Compound & Space group & Theory & Result \\
\hline
PdSb3Sr & Pbcm & r2SCAN+rVV10 & ρ × λ (worst axis) 126 ×10⁻¹⁶ Ω m² \\
BIr6Ti2 & P4/mmm & r²SCAN & number of 3d electrons per titanium atom in filled states 2.8; centroid of the occupied Ti 3d PDOS (E_F = 0) -3.01 eV; number of 5d electrons per iridium atom in filled states 7.9; centroid of the occupied Ir 5d PDOS (E_F = 0) -3.77 eV; number of 2p electrons per boron atom in filled states 2.6; centroid of the occupied B 2p PDOS (E_F = 0) -6.55 eV \\
O24P6Ta3Te & R3 & r2SCAN shifted to the HSE06 gap & calculated absorption onset relative to the band gap 0.01 eV; E_onset (direct absorption, α = 10/μm) 0.99 eV; direct absorption coefficient at 589 nm 0.00 per μm; maximum theoretical PV efficiency for a 0.5-micrometer-thick absorber (direct absorption only) 19.3 % \\
CoKLuO3 & Cmcm & r2SCAN+U & m_e*[001] 2.0 m_0; electron m* (∥ a) 2.8 m_0 \\